Calculated properties

Q: What does r2SCAN+rVV10 with HSE06 band edges give for a substitutional arsenic impurity at the germanium site in PdGeO$_4$ in C2/m (remark: further charges may be stable)?
A: The (1+/0) thermodynamic transition level above the valence band edge is 2.08 eV and the (1+/0) thermodynamic transition level below the conduction band edge is 1.04 eV.

Task: estimate the r²SCAN result for a chemically disordered alloy of Fe$_{0.5}$Ti$_{0.5}$Pt$_3$ in Pm$\bar{3}$m.
Answer: E$_{form}$ -0.63 eV per atom

Task: estimate the r2SCAN with HSE06 band edges result for a native sulfur interstitial in CdMg$_4$S$_5$ in I$\bar{4}$m2 (in the growth limit that most favours this defect).
Answer: formation energy in the +3 charge state with the Fermi level at the valence band maximum 1.10 eV, formation energy in the +2 charge state with the Fermi level at the valence band maximum 0.66 eV, formation energy in the +1 charge state with the Fermi level at the valence band maximum 0.84 eV, formation energy in the 0 charge state with the Fermi level at the valence band maximum 1.56 eV, formation energy in the -1 charge state with the Fermi level at the valence band maximum 5.47 eV and formation energy in the -2 charge state with the Fermi level at the valence band maximum 8.34 eV

Q: What does r2SCAN with HSE06 band edges give for antisite nitrogen on the aluminum sublattice in Al$_{11}$O$_{15}$N in P1 (1a site (0.52, 0.24, 0.86), most favorable growth conditions for the defect) (remark: further charges may be stable)?
A: The formation energy in the -4 charge state with the Fermi level at the valence band maximum is 24.53 eV.

Q: What does r²SCAN give for a RhCr$_3$(100) slab in Pm$\bar{3}$n (top layer Cr, then Cr$_2$Rh and, on the other side, top layer Cr$_2$Rh, then Cr)?
A: The surface energy γ̄ (mean of top and bottom surfaces) is 2.21 J/m² and the mean surface stress (f$_{xx}$ + f$_{yy}$)/2 (tension positive) is -0.3 N/m.

Task: estimate the r2SCAN with HSE06 band edges result for a magnesium vacancy defect in MgCN$_2$ in P6$_3$/mmc (in the growth limit that most favours this defect) (remark: further charges may be stable).
Answer: formation energy in the -1 charge state with the Fermi level at the valence band maximum 6.70 eV and formation energy in the -2 charge state with the Fermi level at the valence band maximum 8.40 eV

Task: estimate the r2SCAN+rVV10 result for a neutral molybdenum vacancy defect in MoTe$_2$ in P$\bar{6}$m2 (Wyckoff 1a, (x, y, z) = (0, 0, 0), Mo-rich chemical potentials).
Answer: formation energy before geometry optimization 4.03 eV and ΔM$_{net}$ 2 μ_B

Q: What does r2SCAN+rVV10 give for AuSrBa in P3m1?
A: The vertical distance between the top and bottom atoms of a layer is 3.33 Å, the lattice strain on going from bulk to free-standing monolayer is 1.1 %, the d$_{interlayer}$ (bulk) is 7.37 Å and the closest interlayer contact distance is 4.70 Å.